reaction Ru(PhEt)(chd)* + O* → Ru(cyclo[C(CHCH3)CHCHCHCHCH])(chd)* + OH* on Ru(0001), PhEt: ethylbenzene, chd: 1,3-cyclohexadiene | r2SCAN+rVV10//rev-vdW-DF2 (remark: the same calculation in rev-vdW-DF2 missed its lab check) | Ea relative to separately adsorbed reactants 1.51 eV
reaction of Mo(CH2CHCHCH2)* with O* forming Mo* and CH2CHCH(CH2)O* on Mo(110) | optB88-vdW//rev-vdW-DF2 (remark: the same calculation in rev-vdW-DF2 missed its lab check; the path may rise further; a much lower path may exist; only an estimate, as no saddle converged) | Ea relative to separately adsorbed reactants 2.96 eV